According to DFT-r2SCAN, the (101) facet of ZnKPO4 (space group P2_1) has a surface energy of 0.53 J/m². At the r2SCAN+rVV10 level, the (021) facet of Nb2ZrC (space group Cmmm) shows a surface energy of 2.59 J/m².